Computed values

compound; symmetry; system; method; result
A15 Mo3Si(221); Pm-3n; -; r²SCAN; γ_surf 3.0 J/m^2
spinel CdAl2O4; -; -; DD-r2SCANH with spin-orbit coupling; bandgap difference (lowest direct − fundamental, DD-r2SCANH) 0.00 eV
NbAs2; C2/m; -; r2SCAN+rVV10; ΔH_f -0.6 eV atom⁻¹
Ta4N5; I4/m; -; r²SCAN; mean atomic volume 11 A^3/atom
Si(110) covered with 1 atomic planes of BeTe and topped with Rh; -; -; LDA; "energy barrier for electrons 0.923 eV; work of separation 2.26 J/m^2; Fermi-level pinning slope S 0.14"
PrFe2P2; I4/mmm; without spin polarization; r²SCAN; "crystal density 6.82 g/cm^3; DOS at E_F 0.546 per eV per atom"
SrYPd2; Pmmn; (001) surface; r²SCAN; E_vac − E_F 2.2 eV
ScSe3; P21/m; -; vdW-DF-cx; net magnetization 0.0 μB/atom